Q: What does r²SCAN+D3(BJ) give for a substitutional Li dopant (Li_{S}) (site 2 of 2) in S (P32) (1 in 27)?
A: The mean distance between the dopant and its 2 nearest neighbours is 2.510 Å and the atomic volume change ΔΩ/Ω0 is -1.108 %.

Task: estimate the r²SCAN+rVV10 result for Co substituting for Hg in HgO (P3221) (16.7% Co) (remark: doubtful).
Answer: mean distance between the dopant and its 2 nearest neighbours 1.981 Å